1. hydrolytic Si–C scission aided by NH₃(aq) in the Si(OH)₂F-CH₃ cluster representing a low-k SiCOH dielectric, microsolvated by 3 extra waters, 1 mol/L etchant, associative route: LC-ωPBE-D3(BJ)/SMD//B3LYP-D4 (remark: this method missed its lab check; the change with temperature is unreliable) base-10 logarithm of the per-bond Eyring rate in s⁻¹ at 80 °C and an etchant concentration of 1 mol L⁻¹ -12.0
2. reaction TaBr5(g) + H2(g) + NH3(g) → TaN(s) + 5 HBr(g): RPBE//rev-vdW-DF2 (remark: this method missed its lab check, putting depositions too far uphill) ΔE_rxn (electronic) 2.55 eV, free energy change of the reaction at 200 °C, 1 bar of each gas 1.00 eV, free energy change of the reaction at 300 °C, 1 bar of each gas 0.75 eV, free energy change of the reaction at 400 °C, 1 bar of each gas 0.51 eV
3. monoclinic HfO2 (space group P21/c), Nb on Hf's site next to Si on Hf's site, charge -1, C1 symmetry, atom: the defect's Si, with 5 O as neighbours: DFT (r2SCAN) largest eigenvalue of the on-site force-constant matrix (all other atoms held fixed) 30.3 eV/Å², on-site force constant along the intermediate principal axis (all other atoms fixed) 25.7 eV/Å², self-force constant along the softest principal axis with the rest of the lattice frozen 19.1 eV/Å²
4. α-Al₂O₃ (space group R3̄c), complex of C replacing Al and Zn replacing Al, most stable geometry for each charge state: hybrid DFT (HSE06) (remark: the supercell may bias an open shell's anisotropy; not checked against measurements) P_min (q = -1, EF at VBM), lowest principal value of the elastic dipole tensor Pij (P > 0 for expansion) 6.0 eV, elastic dipole tensor, middle principal component, q = -1, EF at VBM, positive if the defect expands the lattice 8.1 eV, largest elastic dipole eigenvalue at charge -1, Fermi energy at the valence-band maximum (positive if the lattice expands) 10.6 eV
5. Sb2Te3 (space group R-3m), tetradymite structure, in tension along [2-1-10], other stresses relaxed: r2SCAN+rVV10 true tensile stress at 1% strain 0.57 GPa, true tensile stress at 2.5% strain 1.34 GPa, true tensile stress at 5% strain 2.51 GPa
6. α-cristobalite SiO₂(101) slab with single (Q3) silanols at a coverage of 4.9 nm⁻², N atom (in a molecule with no bond to the surface; bonded to 2 C and Zr; one of 4 alike) of intact adsorbed Zr(NEtMe)4, θ = 0.61 nm⁻²: r2SCAN ΔSCF on r2SCAN+rVV10 geometries (remark: not checked against measurements; at best metastable, as a reacted form is lower) ΔBE(N 1s) vs. N bonded to 2 C and Zr in Zr(NEtMe)4(g) 0.28 eV, initial-state part of the N 1s shift (relative to N bonded to 2 C and Zr in gaseous Zr(NEtMe)4) 0.75 eV, final-state (screening) part of the N 1s shift (relative to N bonded to 2 C and Zr in gaseous Zr(NEtMe)4) -0.47 eV
7. HI/Rh(111) (methylcyclopentadienyl precoverage 1.9 nm⁻²), lateral cell area: 1.57 nm²: r2SCAN+rVV10//rev-vdW-DF2 (remark: the same calculation in rev-vdW-DF2 missed its lab check on clean surfaces; a bond is so stretched that an adsorbate may be little more than its pieces; includes a transfer of charge that depends on the cell, and is probably overstated; the slab's lower magnetic state isn't used) chemisorption or physisorption energy (negative if bound) -0.87 eV
8. cubic KO₃Ta (space group Pm3̄m), cubic perovskite, ideal tensile test along [110], cell free to relax under zero stress in the other components: RPBE (remark: not checked against measurements; in r2SCAN an instability sets in before the peak) engineering strain at the peak of the tensile stress–strain curve 35 %
9. Si, complex of Te on a lattice site and Te on a lattice site, spin-1/2 defect with charge +1 in a roughly C_3v configuration: r2SCAN on HSE06 geometries (remark: probably depends on the cell's size) sum of Si atomic spin populations 0.96 electrons, sum of Te atomic spin populations 0.04 electrons
10. F-43m InSb containing 4.5×10²⁰ cm⁻³ of Zn_In defects (3.12% of In sites), ordered neutral dopants, r2SCAN+rVV10 lattice parameters of the pristine host, spin-orbit coupling neglected: LAK on r2SCAN geometries (remark: not checked against measurements) impurity scattering potential for holes (rms matrix element times cell volume) at q = 0.48 Å⁻¹ and 0.25 eV from the valence band edge 32 eV Å³
11. Al(CH₃)₃ adsorbed on a RuAl(100) slab, Al-terminated and precovered with 3.1 Cp per nm², lateral cell area: 1.61 nm²: rev-vdW-DF2 net Bader charge of the adsorbate -0.02 e, work function change upon adsorption, ΔΦ 0.34 eV, top harmonic vibrational frequency of the adsorbed species 2996 cm⁻¹
12. single ruthenium adatom at a close-packed step of Ni(100): RPBE (remark: the adatom is metastable, as it's lower once it enters or rearranges the surface) E(step foot) − E(terrace) -0.368 eV
13. bilayer of HfSSe (S-Hf-Se from the bottom) in AbC CaB stacking, stacking listed bottom to top, anions in uppercase: optB86b-vdW (remark: not checked against measurements; sensitive to the choice of valence shells) total energy relative to the AbC AbC-stacked bilayer 79.10 meV per unit cell, vertical distance between the nearest atomic planes of adjacent layers 3.568 Å
14. [Ce(C₃H₂O₄)₂(H₂O)₄]− in water, square antiprismatic, doublet, ligand bound by 4 carboxyl O; ligand, in any protonation state: malonate: B3LYP-D4/C-PCM with 12 explicit outer waters dav(Ce–O_carboxyl) 2.473 Å, average Ce–OH₂ bond length 2.634 Å, number of H-bonds donated to outer-shell waters 6, number of hydrogen bonds donated to the solute by outer-shell water molecules 12
15. GaN, complex of Mg replacing Ga and a N monovacancy, total magnetization (μB): 0 for q = +2, 1 for q = +1: hybrid DFT (HSE06) (remark: one charge is never the lowest (negative U); from an extrapolated curve; such barriers missed their lab check, and real ones can be far lower) classical electron capture barrier at charge +2 from the configuration coordinate diagram 0.50 eV
16. anatase TiO2 (space group I41/amd), N on O's site, net spin 2 μB at charge +3 and 1 μB at charge +2, in a metastable form at charge +3: DD-r2SCAN + one-dimensional multiphonon theory with HSE06 coupling (remark: one charge is never the lowest (negative U); one vibration describes it poorly; other routes probably dominate; depends on where the coupling is taken; such values missed their lab check badly, and real capture can be far faster) direct multiphonon-emission cross section for conduction-band electron capture at room temperature, q = +3 3.3e-18 cm²
17. 3C-CSi, Ag replacing Si, 3C polytype, charge 0, spin 3/2, about Td symmetry, nucleus: C with 4 Si at 1.88 to 1.89 Å, 4.78 Å from the atom with the most spin, mean of 12 alike: r2SCAN on HSE06 geometries (remark: in a test radical the isotropic part was over 25% off the all-electron value) ¹³C isotropic hyperfine parameter a_iso 5.82 MHz, dipolar ¹³C hyperfine coupling constant T (A∥ = a_iso + 2T) 1.50 MHz
18. TaF₅* dissociation into TaF₄* and F* on Si-terminated TaSi₂(101̄2) with 7.9 preadsorbed Cl atoms per nm², lateral cell area: 1.53 nm²: harmonic transition-state theory on r2SCAN+rVV10//rev-vdW-DF2 (remark: the same calculation in rev-vdW-DF2 missed its lab check on clean surfaces' barriers; the surface itself rearranges; counts from the reactant's rearranged layer; the top may be too high, as its layer is in a higher form than the reactant's; may include a further rebuilding of the surface; may be too fast, as any rise to the separated fragments isn't counted) log₁₀ of the reaction probability per gas-surface collision at 300 °C, without blocking by the layer -16.1
19. the gas-phase abstraction Cu(P(CH3)3)Cp + Cl → Cu(P(CH2)(CH3)2)Cp + HCl: transition-state theory with Eckart tunneling on PBE0-D3(BJ)//ωB97X-D3(BJ) (remark: not checked against measurements; overstated, as the saddle lies below the reactants; the pair may be trapped as a complex) log10 k at 100 °C (high-pressure limit, k in cm³ molecule⁻¹ s⁻¹) -9.4, log10 k at 200 °C (high-pressure limit, k in cm³ molecule⁻¹ s⁻¹) -9.3, log10 k at 300 °C (high-pressure limit, k in cm³ molecule⁻¹ s⁻¹) -9.3, log10 k at 400 °C (high-pressure limit, k in cm³ molecule⁻¹ s⁻¹) -9.3
20. HfO₄Zr (space group Pc), Ag replacing Hf, total magnetization (μB): 1 for q = 0, 0 for q = -1: HISS (remark: such values missed their lab check) photoluminescence linewidth at 0 K for recombination of a conduction-band electron with the defect in charge state 0 0.65 eV
21. LaAlO₃ with an amorphous structure, reaction Al-O + NH3 → Al-NH2 + H-O of one molecule with one Al-O bond, at a representative 1.79 Å Al–O bond, with the attacked Al coordinated by 4 O, and the leaving O by 2 Al and 1 La at 93° and 126° to that bond: rev-vdW-DF2 on r2SCAN+rVV10 geometries (remark: barely checked against measurements; a learned potential made the glass; other bonds change too; probably about 0.2 eV too low, to judge by coupled cluster on molecules; the search is unsure in glasses with a metal; the attacked bond doesn't fully break; includes a lasting rearrangement of the glass) TS energy (relative to the isolated molecule and bare glass) 2.28 eV
22. HfB2 (space group P6/mmm), H trapped at a vacancy of Hf: PBEsol on rescaled r2SCAN geometries (remark: not checked against measurements) log10 of the vacancy concentration per host atom required to trap 50% of the H at 100 °C -18.7, log10 of the vacancy concentration per host atom required to trap 50% of the H at 400 °C -10.8, log10 of the vacancy concentration per host atom required to trap 50% of the H at 800 °C -7.2
23. amorphous oxide of Ga and Zn in the atomic ratio 1:2, Zn atom (bonded to 4 O at 1.94 to 2.12 Å), defect-free, melt-quenched sample 3: HSE06 on r2SCAN geometries (remark: such values missed their lab check; a learned potential made the glass) C_Q(⁶⁷Zn) 13.6 MHz
24. OH/H-terminated AlN(101̄0) (one OH on each top-layer Al, one H on each top-layer N), Cl atom (bonded to Ti; one of 4 alike) of intact adsorbed TiCl4, θ = 1.08 nm⁻²: PBEsol ΔSCF on r2SCAN+rVV10 geometries (remark: not checked against measurements; the surface is metastable, as it has a lower form) EB(Cl 2p3/2) − EB(Cl 2p3/2, Cl bonded to Ti in TiCl₄ gas) -3.03 eV
25. C-type O₃Y₂, complex of Si replacing Y and an Y monovacancy, charge -1, spin 1/2, on the Y site with 6 O at a mean 2.28 Å and the Y site with 6 O at a mean 2.28 Å, about C1 symmetry, nucleus: Y with 6 O at 2.20 to 2.55 Å, 2.21 Å from the atom with the most spin: r2SCAN on HSE06 geometries (remark: this charge is never the stable one) N↑ − N↓ in the atom's Voronoi cell -0.008 electrons
26. amorphous Ga-Zn oxide (Ga:Zn = 1:1), Ga atom (bonded to 4 O; 2.93 Å from the defect) at an O vacancy (charge 0; the missing O was bonded to 2 Ga and 1 Zn; nearest metals Ga at 1.7 Å, Zn at 1.9 Å, Ga at 2.9 Å, Ga at 3.0 Å and Ga at 3.6 Å): LAK on r2SCAN geometries (remark: such values missed their lab check; a learned potential made the glass; includes a lasting rearrangement of the glass) nuclear quadrupole coupling constant C_Q of ⁷¹Ga 16.1 MHz
27. amorphous oxide with a metal composition of In:Ga:Zn = 3:2:1, O atom (neighbours Ga at 1.82 Å (which has 4 O), In at 2.13 Å (6 O), In at 2.19 Å (6 O); 3.36 Å from the defect) at an O vacancy (charge +2; the missing O was bonded to 1 In and 2 Ga; nearest metals In at 2.3 Å, Ga at 2.3 Å, Ga at 2.4 Å, In at 2.9 Å and In at 3.4 Å): r2SCAN with a full core hole (remark: such values missed their lab check; a learned potential made the glass; includes a lasting rearrangement of the glass) O K-edge absorption onset shift relative to the same atom without the defect -0.57 eV, defect-induced shift of the same atom's O K-edge absorption centroid 0.10 eV
28. uncovered (110) face of tungsten, surface W atom (bonded to 10 W, and to Cl and Zr of the adsorbate; 0.1 Å above the adsorbate-free surface's top heavy atom; one of 4 alike) beside intact adsorbed ZrCl4, θ = 0.88 nm⁻²: RPBE ΔSCF on r2SCAN+rVV10 geometries (remark: its lab check passed, but had no case like this; partly dissociated, with a bond stretched by over 18%) W 4f7/2 BE (vs. EF, one-point calibration to experiment) 31.26 eV, W 4f7/2 chemical shift referenced to the substrate's own W 4f7/2 line -0.13 eV
29. splitting of surface-bound WO₂Cl₂ into adsorbed WOCl₂ and one oxygen adatom on the silicon-terminated (112) face of tetragonal WSi₂ precovered with 18.5 tungsten atoms per square nanometer, lateral cell area: 1.24 nm²: optB88-vdW//rev-vdW-DF2 (remark: the same calculation in rev-vdW-DF2 missed its lab check on clean surfaces' barriers; the surface itself rearranges; an adsorbed state may be short-lived; it may split as it lands; the barrier may be too high, as the path starts above the reactants' lowest state; the layer is metastable; only an estimate, as no saddle converged; further bonds break past the saddle) activation energy from the adsorbed reactant 1.24 eV
30. tetragonal N₃Ta₄ (space group I4/mmm), Zn replacing N, ordered-vacancy NaCl-type structure, most stable of the symmetry-inequivalent sites: DFT (r2SCAN) Bader charge on Zn -1.19 e, μ(Zn) 0 Bohr magnetons, relaxation volume ΔV_rel 12.1 Å^3, d_min(Zn-Ta) 2.39 Å
31. H substituted for one Mo atom 0.1 Å beneath the Mo/Si-terminated tetragonal MoSi₂(110) surface, H displaced to one side of the vacant site, energy includes forming the vacancy: RPBE on rescaled rev-vdW-DF2 geometries (remark: the same calculation in rev-vdW-DF2 missed its lab check on pure metals) defect formation energy of substitutional H at Mo site, referenced to gaseous ½ H₂ and elemental solid Mo 1.49 eV, solute segregation energy (zero at the corresponding site 4.6 Å deep, negative where this site is more stable) -2.77 eV
32. O dangling bond (backed by one Si) with added H near the interface of SiO2 on Si(111), a-SiO₂ side of interface 1, d = 4.2 Å: DFT (r2SCAN) (remark: one site in one model; the defect moves or rebonds away from this site; its rebonding leaves an atom further out short of a bond; a lower structure may be missing; the same calculation in HSE06 missed its lab check) passivation reaction energy ΔEr (products minus reactants, H₂ molecules as the atom reservoir, EF at mid-gap of Si) -0.30 eV